When NbSiC2 [P-4m2] is calculated with optB88-vdW, the formation enthalpy is 0.18 eV atom⁻¹.
We ran MACE-MPA-0 (machine-learned potential) on Na2NbBiO6 [R-3] and found that its formation enthalpy is -1.90 eV atom⁻¹.